Calculated properties

When H_i near the pseudomorphic Si0.5Ge0.5/Si(001) interface (z = 8.1 Å into Si0.5Ge0.5 from interface 1, at charge +1 1 Ge and 1 Si neighbours, at charge -1 1 Si neighbours) is calculated with hybrid DFT (HSE06) (remark: one site in one model; shallow levels aren't counted), the stable charge state at the VBM of Si0.5Ge0.5 is 1 e and the stable charge q at the Si0.5Ge0.5 conduction-band edge Fermi level position is -1 e.
When interstitial H near the interface of SiO2 on Si0.5Ge0.5(001) strained to Si (z = 8.4 Å into Si0.5Ge0.5 from interface 1, at charge +1 1 Ge and 1 Si neighbours, at charge -1 1 Si neighbours) is calculated with hybrid DFT (HSE06) (remark: one site in one model; shallow levels aren't counted), the stable charge state at the VBM of Si0.5Ge0.5 is 1 e and the stable charge q at the Si0.5Ge0.5 conduction-band edge Fermi level position is -1 e.